r2SCAN+rVV10 predicts that KAgCO3 (Ibca) has a shear modulus of 19 GPa and a Young's modulus of 50 GPa.